Calculated properties

Within r²SCAN, rhombohedral RbPO2NH (#148) is found to have a theoretical band gap Eg of 5.9 eV.
CrSiS3 (R-3) was studied in HSE06, where its theoretical band gap Eg equals 2.5 eV.
orthorhombic Ag2GeSeS2 (#36) was studied in HSE06+D3, where its theoretical band gap Eg equals 1.6 eV.
Within HSE06, LiGeF5 (C2/c) is found to have a theoretical band gap Eg of 8.0 eV.
trigonal Bi4P2Te3 (#164) was studied in HSE06, where its theoretical band gap Eg equals 0.4 eV.
Within r2SCAN+rVV10, rhombohedral NdNaS2 (#166) (remark: 4f levels left out) is found to have a theoretical band gap Eg of 2.5 eV.
PbZrO3 (Amm2) was studied in HSE06, where its theoretical band gap Eg equals 3.7 eV.
Ba6ThO8 (Fm-3m) was studied in r²SCAN, where its theoretical band gap Eg equals 3.1 eV.
orthorhombic VCu2KSe4 (#40) was studied in HSE06, where its theoretical band gap Eg equals 1.8 eV.
orthorhombic SnZrO3 (#55) was studied in HSE06, where its theoretical band gap Eg equals 3.2 eV.
cubic Tc2PaY (#225) was studied in r²SCAN, where its theoretical band gap Eg equals 0.0 eV.
Within r2SCAN+rVV10, Pd2HfIn (Fm-3m) is found to have a theoretical band gap Eg of 0.0 eV. As measured, it has a band gap of 0 eV (Heusler, a metal, no gap).